| Crystal | Method | Remark | Upper bound on log10(k∞/s⁻¹) at 200 °C | Upper bound on log10(k∞/s⁻¹) at 300 °C | Upper bound on log10(k∞/s⁻¹) at 400 °C |
|---|---|---|---|---|---|
| gas-phase reaction BCl2Br → BCl2 + Br | a collision-limit estimate on ωB97M-V//PBE0-D3(BJ) | not checked against measurements | -29.0 | -21.0 | -15.5 |
| gas-phase reaction WFCl5 → WCl5 + F | a collision-limit estimate on ωB97M(2)//PBE0-D3(BJ) | not checked against measurements; spin-orbit coupling is treated only roughly | -22.5 | -15.5 | -10.7 |
| gas-phase reaction NiCl2(OH2) → NiCl2 + H2O | a collision-limit estimate on r2SCAN-D4//PBE0-D3(BJ) | not checked against measurements | 7.7 | 9.0 | 10.0 |
| gas-phase reaction Si(iPr)4 → Si(iPr)3 + iPr | a collision-limit estimate on ωB97M(2)//PBE0-D3(BJ) | not checked against measurements | -16.8 | -10.1 | -5.5 |